Q: What does r2SCAN+rVV10 give for a surface Ti atom (bonded to 5 N, and to N of the adsorbate; 0.2 Å above the adsorbate-free surface's top heavy atom) beside intact adsorbed NO on clean TiN(100) (coverage 0.86 per nm²)?
A: The shortest Ti–N bond is 2.17 Å, the longest Ti-N bond distance is 2.31 Å and the distance from surface Ti to the bonded N atom of the adsorbate is 1.82 Å.

Task: estimate the r2SCAN+rVV10 result for the etch step *WOCl + *Cl → WOCl2(g) (the W is an adatom, and takes Cl from the terrace) on W(110) with 5.3×10¹⁴ Cl/cm² on its terrace (1.13 nm² cell) (remark: not checked against measurements; the open-shell product is less sure).
Answer: overall energy barrier, desorption included (largest energy rise from any state to any later state) 5.55 eV

Q: What does LAK + Landauer transport give for Ta at the grain boundary of a Σ13 (431)[-111] symmetric tilt bicrystal of bcc Mo (substituting for Mo, 0.99 solute atoms per nm²) (remark: the same calculation in r2SCAN missed its lab check on pure metals' clean boundaries; may not be converged)?
A: The additional specific resistance due to the solute is 0.001 fΩ m², the AR is 0.863 fΩ m², the average probability of electron reflection is 49.6 % and the Landauer conductance divided by cross-sectional area is 0.5747 ×10¹⁵ S/m².

Task: estimate the DFT-r2SCAN result for a chlorine interstitial defect (Cl_i) in IrAl (Pm-3m) (under 1 bar of Cl2, if no compound forms) (remark: not checked against measurements; the real crystal is probably full of vacancies, unlike this ideal one; the small cell strains the interstitial, raising its energy).
Answer: log₁₀ ceq (dissolved Cl atoms per host atom, T = 100 °C) -120.2, log₁₀ ceq (dissolved Cl atoms per host atom, T = 400 °C) -68.6 and log₁₀ ceq (dissolved Cl atoms per host atom, T = 800 °C) -44.6

Q: What does LAK on r2SCAN geometries give for an In atom (bonded to 6 O; 3.26 Å from the defect) at interstitial H (charge -1; as a hydroxyl; nearest metals Ga at 2.3 Å, In at 2.8 Å, In at 2.9 Å, In at 3.2 Å and In at 3.3 Å) in non-crystalline InGaZnO4 (remark: such values missed their lab check, which had only other elements; a learned potential made the glass; it may ionize in a larger cell; metals trap two of the electrons, and in HSE06 such forms are almost never as stable as charge +1)?
A: The nuclear quadrupole interaction constant C_Q(¹¹⁵In) is -141 MHz.

Task: estimate the r2SCAN+rVV10 on rescaled rev-vdW-DF2 geometries result for a substitutional Hf atom in the top layer of Ti(0001) (remark: the same calculation in rev-vdW-DF2 missed its lab check on pure metals; magnetic, but relaxed without spin; reference state: magnetic, but relaxed without spin).
Answer: energy change on moving the impurity to this site from an equivalent site 4.5 Å below the surface -0.14 eV

Q: What does DD-PBE0 on HSE06 geometries give for gallium on the arsenic site (Ga_As) in zinc blende gallium monoarsenide (charge +1, spin 3/2, about Td symmetry, nucleus: Ga with 4 Ga at 2.56 to 2.59 Å, part of the defect and with the most spin) (remark: the ground state is unsure; the isotropic part lacks core polarization)?
A: The ⁶⁹Ga isotropic hyperfine coupling is -79.8 MHz and the b(⁶⁹Ga) (axial hf term, A∥ = a + 2b) is 0.00 MHz.

Q: What does PBE0-D3(BJ)//ωB97X-D3(BJ) give for the gas-phase dissociative ionization e⁻ + GaMe(NH2)2 → GaMe(NH2)⁺ + NH2 + 2 e⁻ (remark: not checked against measurements)?
A: The thermochemical reaction threshold ΔE(0 K) is 10.01 eV.

Task: estimate the r2SCAN with HSE06 band edges result for antimony incorporated on the silicon sublattice (Sb_Si) in sinoite (disilicon dinitride oxide) (in the growth that favours it most, with chemical potentials relative to the elements of 0 eV for Sb and -1.69 eV for Si) (remark: not converged with the cell's size; not checked against measurements).
Answer: defect formation energy at the valence band maximum (q = +1) 2.14 eV, defect formation energy at the valence band maximum (q = -1) 8.53 eV and defect formation energy at the valence band maximum (q = -2) 14.30 eV

Q: What does DFT-r2SCAN give for an O atom (bonded to 4 Zn; 2.60 Å from the defect) at an O vacancy holding one H (charge -1; as H on metal; the missing O was bonded to 2 In and 2 Zn; nearest metals In at 1.3 Å, In at 1.7 Å, In at 2.8 Å, Zn at 3.8 Å and Ga at 3.8 Å) in amorphous In-Ga-Zn oxide (In:Ga:Zn = 3:1:2) (remark: not checked against measurements; a learned potential made the glass; metals trap two of the electrons, and in HSE06 such forms are almost never as stable as charge +1; without the cell's charged background, about 0.2 eV higher per unit of positive charge; with the core hole its sign may differ)?
A: The O 1s BE shift (initial state only) vs. mean O BE of the defect-free film is -0.18 eV and the O 1s binding energy shift without final-state effects, relative to the same atom in the absence of the defect is -0.14 eV.

Q: What does PBE0-D3(BJ)/SMD//B3LYP-D4 with no outer waters give for the aqueous conversion of [LaCl2(H2O)7]⁺ (capped square antiprismatic, singlet) to [LaCl2(H2O)5]⁺ (capped trigonal prismatic, singlet) (balanced by liquid water) (remark: not checked against measurements)?
A: The ΔG° at 25 °C is 0.0 kJ/mol.

Task: estimate the harmonic transition-state theory on rev-vdW-DF2 result for Mo(NH2)I4* → Mo(NH2)I3* + I* on the Mo/N-terminated β-Mo2N(001) surface (remark: this method missed its lab check on barriers; no saddle, as the path falls straight to the products).
Answer: log10 of the forward rate constant in s⁻¹ at 200 °C 12.5, log10 of the forward rate constant in s⁻¹ at 300 °C 12.5 and log10 of the forward rate constant in s⁻¹ at 400 °C 12.5

Q: What does DFT-HSE06 give for the indium vacancy (V_In) in CuAu-type In0.5Ga0.5As (an ordered alloy, in its lowest form at each charge) (remark: not checked against measurements)?
A: The variation in defect formation energy with Fermi level at the top of the valence band, charge state -1, isotropic volume change of -1.5% is -172 meV, the variation in defect formation energy with Fermi level at the top of the valence band, charge state -1, isotropic volume change of +1.5% is 148 meV, the formation energy at -2% (001) biaxial strain relative to the unstrained crystal, charge state -1, Fermi level at the valence band maximum is -586 meV, the change in defect formation energy at -1% strain under uniaxial stress along [100] of the tetragonal cell for charge state -1, most favorable orientation, Fermi level at the VBM is -171 meV and the change in defect formation energy at +1% strain under uniaxial stress along [100] of the tetragonal cell for charge state -1, most favorable orientation, Fermi level at the VBM is 82 meV.

Task: estimate the r2SCAN on r2SCAN+rVV10 geometries result for intact adsorbed SiF2 on pristine Ru(0001) (coverage 0.99 per nm²).
Answer: work function of the adsorbate-covered surface 5.50 eV

Q: What does RPBE on rescaled r2SCAN geometries give for a free-standing 0.22 nm thick (111) film of Rh (Fm-3m) (1 atomic layer, 300 K, current along [1-21]) (remark: not checked against measurements)?
A: The G_ball/W (ΔEF = -0.2 eV) is 9.09 G₀/nm, the G_ball/W (ΔEF = -0.1 eV) is 9.17 G₀/nm, the G_ball/W (ΔEF = +0.1 eV) is 9.33 G₀/nm and the G_ball/W (ΔEF = +0.2 eV) is 8.53 G₀/nm.

Task: estimate the DFT-r2SCAN result for a nickel interstitial defect (Ni_i) in wurtzite aluminium nitride (remark: a lower state may be missing).
Answer: number of unpaired electrons (q = +2) 2, number of unpaired electrons (q = +1) 1, number of unpaired electrons (q = 0) 0.0, number of unpaired electrons (q = -2) 0.0, m_loc(Ni), q = +2, PAW-sphere projection 1.37 Bohr magnetons and m_loc(Ni), q = +1, PAW-sphere projection 0.78 Bohr magnetons

Task: estimate the RPBE//rev-vdW-DF2 result for the reaction CoCp(CO)2(g) + 2 SiH3CH3(g) → CoSi2(s) + C2H4(g) + 5/2 C2H2(g) + 2 CO(g) + 4 H2(g) (remark: this method missed its lab check, putting depositions too far uphill).
Answer: ZPE-uncorrected reaction energy (electronic energies only) 6.85 eV, reaction free energy at 200 °C with each gas at 1 bar 2.11 eV, reaction free energy at 300 °C with each gas at 1 bar 1.25 eV and reaction free energy at 400 °C with each gas at 1 bar 0.39 eV

Task: estimate the CCSD(T) with measured sublimation enthalpies result for the reaction Ir(C2H4)2Cp(g) + 20 N2O(g) → Ir(s) + 9 CO2(g) + 9/2 H2(g) + 20 N2(g) + 2 H2O(g).
Answer: change in enthalpy on reaction, ΔH, at 298 K -61.63 eV

Q: What does ωB97M-V/SMD//B3LYP-D4 give for the intermediate in the aqueous cleavage of the Hf-N bond of Hf(OH)3-NHHf(OH)3 (a cluster model of the oxidised surface of a nitride of Hf) by H3PO4 (3 further explicit waters, etchant at 1 mol/L, a path on which the metal first binds the new group; at this point: with the bond whole and a new group other than water on the metal)?
A: The bond order (Wiberg) of the Hf–N linkage to the departing fragment is 0.48, the intrinsic atomic orbital (IAO) charge on the Hf center is 1.71 e and the IAO atomic charge on the departing N atom is -0.96 e.

Task: estimate the DFT-HSE06 result for germanium incorporated on the beryllium sublattice (Ge_Be) in wurtzite beryllium monoxide (P6_3mc) (neutral).
Answer: Ge–O distance to the 3 nearest O neighbors 1.92 Å, k_stretch(Ge–O) for the 3 nearest O atoms 11.8 eV/Å², d(Ge–O) for the 4th nearest O atom 2.28 Å and bond-stretching force constant k between Ge and its 4th closest O atom 2.4 eV/Å²

Q: What does scalar-relativistic CCSD(T) give for an isolated pair of neutral Na and Ge atoms (lowest electronic state found, relative to the separate atoms) (remark: not checked against measurements)?
A: The interatomic potential at 1 Å is 56.56 eV, the interatomic potential at 1.1 Å is 36.49 eV, the interatomic potential at 1.2 Å is 24.43 eV, the interatomic potential at 1.3 Å is 16.86 eV, the interatomic potential at 1.4 Å is 11.86 eV and the interatomic potential at 1.5 Å is 8.365 eV.

Task: estimate the DFT-r2SCAN result for an O atom (bonded to 3 In and 1 Zn; to 3 In and 2 Zn without the defect; 2.49 Å from the defect) at interstitial H (charge -1; as H on metal; nearest metals Zn at 1.7 Å, Zn at 1.9 Å, In at 2.5 Å, Zn at 2.6 Å and Zn at 2.7 Å) in a-In-Zn-O (cation ratio In:Zn = 1:5) (remark: not checked against measurements; a learned potential made the glass; usually not the lowest form at this charge; without the cell's charged background, about 0.2 eV higher per unit of positive charge; with the core hole its sign may differ).
Answer: O 1s BE shift (initial state only) vs. mean O BE of the defect-free film -0.63 eV and O 1s binding energy shift without final-state effects, relative to the same atom in the absence of the defect -0.34 eV

Q: What does r2SCAN+rVV10 give for the reaction BH2* → BH* + H* (decomposition of an adsorbed fragment; the group's H moves to a surface Si atom that is three or more bonds from its site, and its B atom bonds to a surface Si atom that is two bonds from its site) at the two atoms of one dimer (Si-BH2 and Si-H) on otherwise clean Si(001)-2×1 at ε∥ = −3.0% (2.22 nm² cell) (remark: a state with two lone dangling bonds may have a lower, spin-polarized form; the surface rearranged as it relaxed)?
A: The length of the newly formed H-Si bond in the product is 1.49 Å and the length of the newly formed B-Si bond in the product is 1.98 Å.

Q: What does rev-vdW-DF2 give for the MoF(a) → Mo(a) + F(a) dissociation step on the Si-terminated Mo5Si3(110) facet (remark: this method missed its lab check)?
A: The ETS − EIS, with the adsorbed reactant as initial state is 1.42 eV.